Simulation summary

* double perovskite barium indium niobate: HSE calculated bandgap 5.12 eV
* Rh4GaGeAs2 (P1): r2SCAN+rVV10 E_f -0.46 eV/atom
* Y2Mo3O12 (R-3c), Tc on Mo's site: the study of a defect in HSE06 (with r2SCAN's lattice and size correction) HSE06 donor transition level of the dopant below the conduction-band minimum 2.34 eV, HSE06 defect acceptor level above the VBM 4.44 eV, deepest defect transition level measured from the nearer of the VBM and CBM (HSE06) 2.34 eV
* LiCdGaS3 (Cc), start: r²SCAN: G₀W₀@r2SCAN smallest direct quasiparticle gap from G0W0 on top of r2SCAN 3.98 eV, lowest direct bandgap relative to the fundamental bandgap (one-shot GW from r2SCAN) 0.00 eV